LuNbO₄ in P2/c, #13, point defect Oᵢ, growth conditions giving the lowest defect formation energy | r2SCAN with HSE06 band edges | formation energy for EF in the middle of the band gap: 2.65 eV